Calculated properties

PBEsol run on Q³ α-cristobalite SiO2(101) surface (4.9 SiOH nm⁻²), band of the O-H stretch of OH bonded to Zn (one mode per cell) at the reacting site before the step Zn-O-H* + HfCl4 → Zn-O-HfCl3* + HCl (earlier: ZnMe2 binds at O-H and loses Me as CH4, then H2O replaces the grafted group's Me with OH, releasing CH4), computational cell 1.6 nm² in area (remark: such values missed their lab check in r2SCAN+rVV10) finished: harmonic wavenumber = 3726 cm-1